compound & space group & system & theory & result \\
\hline
NbVO5 & Pnma & - & HSE06 hybrid DFT & E_form -2.62 eV atom⁻¹ \\
AuPd & P-6m2 & - & r2SCAN meta-GGA & second-order elastic constant C13 127.0 GPa; second-order elastic constant C33 254.7 GPa; second-order elastic constant C44 32.11 GPa; Voigt-Reuss-Hill Poisson ratio ν_VRH 0.386; isotropic aggregate V_P 3.819 km s⁻¹; S-wave velocity of the polycrystalline material 1.646 km s⁻¹ \\
Au2AgIn & C2/m & - & DFT (PBEsol) & electronic DOS in a window of about ±0.2 eV centered on the Fermi energy 0.312 states/eV per atom; Fermi-surface average of v_F 11.25 10⁵ m/s; modulus of rigidity (Hill average) 23.47 GPa; VRH Young's modulus 66.35 GPa; free-carrier plasma energy averaged over all directions 8.446 eV; orientationally averaged ρλ figure of merit 8.762 10⁻¹⁶ Ω m² \\
GaSi₂Y & P4/mmm & on the lattice of YGaAl2 & r2SCAN meta-GGA & electronic DOS in a window of about ±0.2 eV centered on the Fermi energy 0.356 states/eV per atom; free-carrier plasma energy averaged over all directions 7.022 eV; ab-plane unscreened plasma frequency 7.218 eV; c-axis unscreened plasma energy 6.613 eV; orientationally averaged ρλ figure of merit 10.85 10⁻¹⁶ Ω m²; ρλ figure of merit for basal-plane transport 10.35 10⁻¹⁶ Ω m² \\
CaCu₂In & P4/mmm & - & r2SCAN meta-GGA & crystal density 6.149 g cm⁻³; mean NN distance 2.924 Å; unit cell dimension a 4.567 Å; c-axis lattice parameter 3.651 Å; mean bond length between the Cu site and its 12 nearest neighbours 3.026 Å \\
CaMgPt2Al & I-4m2 & - & mBEEF & atomic volume 19.4 Å^3/atom \\
RuTi₂Zr₂ & R3̄m & - & MACE-MPA-0 (machine-learned potential) & second-order elastic constant C44 47.60 GPa; Voigt-Reuss-Hill Poisson ratio ν_VRH 0.362; isotropic aggregate V_P 5.151 km s⁻¹; S-wave velocity of the polycrystalline material 2.398 km s⁻¹; θ_D^el 304.9 K \\
CGe₂Si₂Zr & Imm2 & +1.5% biaxial strain in the (100) plane & r2SCAN meta-GGA & maximum first-shell bond length around germanium 2.499 Å; ε_zz (z normal to the (100) plane) -0.816 % \\